Formula & Space group & System & Theory & Remark & Result \\
\hline
vacuum-separated ZrO₂ (100) slab containing 5 cation planes and constructed from the nonpolar orthorhombic structure (space group Pbcn) & - & orientation given in the axes of a 5.0 × 5.6 × 5.2 Å cell, both faces clean & HSE06 on r2SCAN+rVV10 geometries & not checked against measurements; the Pbcn crystal isn't quite a minimum; it may have no barrier to the lower form; only metastable; the k-mesh can miss a band edge & ionisation energy I (mean of top and bottom faces) 8.04 eV; electron affinity E_vac − E_C (avg. of both sides) 2.99 eV; theoretical bandgap (counting any surface states) 5.06 eV \\
adsorbate-free Rh (111) facet & - & F atom (bonded to C; one of 3 alike) of intact adsorbed CF3, surface coverage 1.01 nm⁻² & r2SCAN ΔSCF on r2SCAN+rVV10 geometries & its lab check passed, but had no case like this & E_B(F 1s) (E_F = 0, calibrated to one experimental line) 685.73 eV \\
bond scission of adsorbed CH₂CCH₂ that gives CH₂CCH* and H* on ruthenium (0001) & - & - & optB88-vdW//rev-vdW-DF2 & the same calculation in rev-vdW-DF2 missed its lab check & forward activation barrier from the adsorbed reactant 0.46 eV; apparent activation barrier, referenced to the gas-phase reactant -1.96 eV \\
adsorbate-free TiN(100) paired with non-crystalline SiO₂ bearing 4.1 OH per square nanometre & - & initial uptake of WCl5 after the inhibitor butanethiol (100 Pa; a full layer wherever it stays), under 10 Pa of precursor & transition-state theory on r2SCAN+rVV10 (no better than guessing on published processes) & this method missed its lab check on sticking probabilities; first steps on ideal surfaces, not a film's selectivity; one patch of a glass that a learned potential made; the limits are for a further step that takes 1 s or no time; the slab has a lower form; this approach missed its lab check on selectivity; uptake on TiN(100) is rough & lower bound on log10 of the TiN(100):SiO₂ uptake-rate ratio at 250 °C -27.2; lower bound on log10 of the TiN(100):SiO₂ uptake-rate ratio at 400 °C -24.8; lower bound on log10 of the TiN(100):SiO₂ uptake-rate ratio at 550 °C -23.0; upper limit of log10 of the uptake rate on TiN(100) over that on SiO₂ at 250 °C -25.1; upper limit of log10 of the uptake rate on TiN(100) over that on SiO₂ at 400 °C -20.1; upper limit of log10 of the uptake rate on TiN(100) over that on SiO₂ at 550 °C -16.6 \\
the reaction cyclo[CH(CH2CH3)CH2CH2CH2CH2]* → cyclo[C(CH2CH3)CH2CH2CH2CH2]* + H* on Co(0001) & - & - & harmonic transition-state theory on RPBE//rev-vdW-DF2 & the reactant is unbound in this method, so this means little & 200 °C forward rate constant, log10(k/s⁻¹) -3.9; 300 °C forward rate constant, log10(k/s⁻¹) -1.2; 400 °C forward rate constant, log10(k/s⁻¹) 0.8 \\
aqueous conversion of C3H3O4⁻ (singlet, closed by a hydrogen bond from an acidic OH to another of its oxygens, protonated at carboxyl O) to C3H3O4⁻ (singlet, protonated at carboxyl O) & - & ligand, in any protonation state: malonate & ωB97M-V/SMD//B3LYP-D4 with 12 explicit outer waters and a learned potential's vibrations & not checked against measurements; unsure by about 10 kJ/mol; a structure keeps a stray imaginary mode & standard Gibbs energy difference (products − reactants) at 25 °C 4.0 kJ/mol \\
gaseous FeH(CO)4 & - & name: tetracarbonylhydridoiron & ωB97X-D3(BJ) & - & minimum Hirshfeld spin population on a single CO ligand 0.01; max. Hirshfeld spin population per carbonyl ligand 0.07 \\
Si(111), with one H on each top Si atom & - & ordered monolayer of the alkene C6H12 (Si-H* + R-CH=CH2 → Si-CH2CH2R*, R = butyl), 3.13 molecules per nm², 2 per cell & r2SCAN+rVV10 on rev-vdW-DF2 geometries & not checked against measurements & reaction energy per molecule relative to the uncoated surface and gas-phase molecules (negative = favorable) -1.71 eV \\
antipolar Pbca phase of HfO₂ with Al and Ta substituted on 12.5% and 12.5% of the cation sites, respectively & - & relaxed lattice parameters and positions (zero stress), one Hf₂₄Al₄Ta₄O₆₄ SQS, no configurational averaging & r2SCAN+rVV10 & - & crystal volume per cation-sublattice site 31.81 Å³ \\
gas-phase dissociative ionization e⁻ + AlCpCl → AlCl + Cp⁺ + 2 e⁻ & - & - & r2SCAN-D4//ωB97X-D3(BJ) & not checked against measurements & thermodynamic energy threshold E_thr at 0 K 10.02 eV \\
amorphous InGaZnO_x (In/Ga/Zn molar ratio 4/2/3) & - & O atom (bonded to 2 In and 1 Zn; 3.55 Å from the defect) at interstitial H (charge +1; as a hydroxyl; nearest metals Zn at 2.4 Å, Zn at 2.5 Å, Ga at 2.6 Å, In at 2.7 Å and In at 2.8 Å) & HSE06 on r2SCAN geometries & such values missed their lab check; a learned potential made the glass & ¹⁷O NMR quadrupolar coupling parameter C_Q -5.93 MHz \\
alpha-Al₂O₃ & #167 & migration of the Sc_Al–Va_Al pair, path: the lowest for long-range travel, charge -3 & HSE06 & not checked against measurements & diffusion energy barrier 2.49 eV \\
monoclinic Ga₂O₃ & - & C–F complex (C_O–F_O), charge state +1, at the O site coordinated by 3 Ga at 1.84–1.94 Å & r2SCAN & such values missed their lab check, which had only other elements & initial-state ΔBE(Ga 2p) vs. defect-free crystal (single atom at r = 1.4 Å from defect center) 0.51 eV; initial-state ΔBE(Ga 2p) vs. defect-free crystal (single atom at r = 2.2 Å from defect center) 0.07 eV; initial-state ΔBE(Ga 2p) vs. defect-free crystal (single atom at r = 2.6 Å from defect center) 0.57 eV; initial-state ΔBE(Ga 2p) vs. defect-free crystal (single atom at r = 2.8 Å from defect center) 0.91 eV; initial-state ΔBE(Ga 2p) vs. defect-free crystal (single atom at r = 3.1 Å from defect center) 0.00 eV; initial-state ΔBE(Ga 2p) vs. defect-free crystal (single atom at r = 3.3 Å from defect center) 0.77 eV \\
β-Si₃N₄(0001) surface with OH and NH densities of 6.0 and 6.0 nm⁻², respectively & - & (cyclopentadienyl)tris(dimethylamido)hafnium adsorbed, supercell area of 1.50 nm² & r2SCAN+rVV10 & not checked against measurements; the slab has a lower form & molecular adsorption energy (negative if bound) -0.75 eV \\
bare (110) face of molybdenum & - & reaction Mo(CO)6 → Mo(CO)5* + CO* at a full inhibitor layer of methanesulfonic acid (bound by MeSO3H → CH3SO3* + ½ H2; 5.9 per nm²), supercell area of 1.54 nm² & optB88-vdW//r2SCAN+rVV10 & not checked against measurements; from a constrained structure, not a true saddle; the inhibitors move aside, over an unknown barrier & apparent activation energy relative to the separated reactants 5.82 eV; energy barrier with respect to the adsorbed state 6.41 eV; E_TS(inhibited) − E_TS(uninhibited), each at its best site 10.14 eV \\
α-quartz SiO2 & P3221 & interstitial O next to interstitial O, charge 0, spin 1, about C1 symmetry & PBEsol on HSE06 geometries & - & total spin-up minus spin-down population of the O atoms 1.99 electrons; total spin-up minus spin-down population of the Si atoms 0.01 electrons \\
unsupported (100) nanosheet comprising 2 cationic layers of orthorhombic Pca21-HfO₂ & - & polar axis: c, adsorbed H₂O: 2 per face, cell area: 25 Å² & HSE06 on r2SCAN+rVV10 geometries & not checked against measurements; sensitive to the arrangement of H; the k-mesh can miss a band edge & ionisation energy I (mean of top and bottom faces) 7.09 eV; electron affinity E_vac − E_C (avg. of both sides) 0.89 eV; theoretical bandgap (counting any surface states) 6.20 eV \\
amorphous InGaO_x (In/Ga = 2/1) & - & Ga atom (neighbours O at 1.87, 1.88, 1.90 and 1.91 Å; nearest metal In at 3.14 Å; 4.4 Å from the defect) at an O vacancy (charge +1; the missing O was bonded to 4 In; nearest metals In at 2.1 Å, In at 2.2 Å, In at 2.3 Å, In at 2.7 Å and Ga at 3.6 Å) & HSE06 on r2SCAN geometries & not checked against measurements; a learned potential made the glass; this method's Ga and In couplings were 30 to 70% too small in two measured radicals; the isotropic part lacks core polarization; this form is never the stable one in HSE06 & Fermi contact term of the ⁶⁹Ga nucleus 53.3 MHz; principal value of A(⁶⁹Ga) with the smallest magnitude 50.8 MHz; ⁶⁹Ga hyperfine principal value (intermediate in magnitude) 51.2 MHz; principal ⁶⁹Ga hyperfine coupling constant of largest magnitude 57.8 MHz \\
surface reaction CH₂NH_ads → CH₂_ads + NH_ads on RuAl(100), Al termination & - & - & rev-vdW-DF2 & not checked against measurements & surface reaction energy ΔE, each adsorbate in its own cell 0.17 eV \\
amorphous InGaZnO₄ with a low mass density of 5.53 g cm⁻³ & - & O atom (bonded to 2 Ga and 1 Zn; 3.79 Å from the defect) at interstitial H (charge -1; as a hydroxyl; nearest metals Zn at 2.5 Å, Zn at 2.5 Å, In at 2.6 Å, Ga at 2.7 Å and Ga at 2.9 Å) & r2SCAN & not checked against measurements; a learned potential made the glass; metals trap two of the electrons, and in HSE06 such forms are almost never as stable as charge +1; without the cell's charged background, about 0.2 eV higher per unit of positive charge; with the core hole its sign may differ & O 1s binding energy shift without final-state effects, relative to the O average in the defect-free film 0.13 eV; O 1s BE shift (initial state only, same atom, defective minus pristine) 0.03 eV \\
NTi & #225 & close-packed step with a square microfacet (A-step) on the N termination of the (111) surface, single-height step on vicinal (223) with 12.0 Å wide terraces, no reconstruction, PBEsol lowest-energy edge at midpoint chemical potentials, minimum coordination number 3 at N, N-deficient by 0.33 atoms per repeat unit with respect to the bulk and terraces & PBEsol & the same calculation in r2SCAN+rVV10 missed its lab check; the unreconstructed terrace may be unstable against steps & step energy per repeat unit at the midpoint of the pure-element chemical potential limits -926 meV; step energy per unit length at chemical potentials midway between the pure-element limits -310.9 meV/Å; step formation energy per period in the Ti-rich limit (μ_Ti of pure Ti) -1574 meV; step formation energy per period in the N-rich limit (μ_N of pure N) -278 meV \\
gaseous AuMe(PEt3) & - & - & PBE0-D3(BJ) & - & total dipole moment 5.80 D; HOMO level -6.15 eV; theoretical ΔE_HOMO-LUMO 5.80 eV; zero-point correction 620.1 kJ/mol; standard molar entropy at 298 K 516 J/(mol K); calculated harmonic wavenumber of the strongest IR absorption band 3131 1/cm \\
S substituting for Al at the coincidence interface of NiAl(110) with Ta-terminated WC-type TaN(0001) & - & area per solute 1.51 nm², supercell with 13:20 surface cells, rotation angle 16.1°, in-plane strains in TaN of 1.5% and -0.6% & r2SCAN & this method missed its lab check; an idealized interface, with no sites tried inside the TaN; the host has moments that may be an artifact; the conductor would break within itself first & Δ(2γ_int) per solute atom in the Rice-Wang model, solute on the NiAl fracture surface (negative = embrittling) -0.06 eV; areal change in work of separation caused by the solute (negative if embrittling), solute on the NiAl fracture surface -0.01 J m-2 \\
bare (111) face of copper & - & reaction [C5H4N]* + HfCp(NMe2)3 → NMe2* + [C5H4N]Hf(C5H5)(NMe2)2* (HfCp(NMe2)3 = (cyclopentadienyl)tris(dimethylamido)hafnium) at a full inhibitor layer of pyridine (bound by pyridine → C5H4N* + ½ H2; 4.7 per nm²), less one molecule per cell,, supercell area of 1.48 nm² & rev-vdW-DF2//r2SCAN+rVV10 & not checked against measurements; a surface atom is drawn up, over an unknown barrier; from a constrained structure, not a true saddle & apparent activation energy relative to the separated reactants 2.52 eV; energy barrier with respect to the adsorbed state 3.25 eV \\